r²SCAN+rVV10 run on α-cristobalite SiO2(101) with 4.9 single silanols per nm², band of the bend of CH bonded to two C and Ir (mixed with the C-C stretch of CH bonded to two C and Ir; scissor of CH2 bonded to two C; the highest in wavenumber of 8 such; one mode per cell) at the reacting site after the step O-H* + Ir(EtCp)(cod) → O-Ir(cod)* + EtCpH (cod = 1,5-cyclooctadiene), 1.6 nm² cell (remark: the product may have lower forms) finished: contrib. of named motion to band = 34 %